DFT results

AsB2P in P-4m2
functional: LDA
remark: doubtful: it includes the strain energy of another functional's geometry
BP–BAs mixing energy (F-43m endmembers as reference): 15.13 meV per atom